Computed values

At the DD-PBE0 on HSE06 geometries level, Ti on Hf's site next to interstitial H in HfO2 (Pca21) (charge -3, spin 1, about C1 symmetry, nucleus: Ti with 7 O at 2.18 to 2.41 Å, part of the defect and with the most spin) (remark: transition-metal guests' couplings missed their lab check; much of the isotropic part may be the PAW potential's error; the electron may be partly the host's own; the orbital term is left out, and may be large) shows a ⁴⁷Ti isotropic hyperfine coupling constant of 40.4 MHz.